formula & system & theory & remark & result \\
\hline
Si vacancy near the interface of SiO2 on 4H-SiC(11-20) & 5.3 Å into the 4H-SiC from interface 2, at a site bonded to 4 C & HSE & one site in one model; the defect moves or rebonds away from this site; this method missed its lab check & transition level above valence band of 4H-SiC (+2/+1) 1.27 eV; transition level below conduction band of 4H-SiC (+2/+1) 1.87 eV; transition level above valence band of amorphous SiO2 (+2/+1) 3.39 eV; transition level below conduction band of amorphous SiO2 (+2/+1) 4.08 eV; transition level above valence band of 4H-SiC (+1/0) 1.93 eV; transition level below conduction band of 4H-SiC (+1/0) 1.21 eV \\
an O vacancy near the interface of Al2O3 on 4H-SiC(0001) & 4.8 Å into the amorphous Al2O3 from interface 1, the Si face, (0001), of 4H-SiC against Al2O3, at a site bonded to 4 Al & r²SCAN & one site in one model; a metastable level in HSE06; a lower structure may be missing; the same calculation in HSE06 missed its lab check & transition level above valence band of 4H-SiC (+2/+1) 1.33 eV \\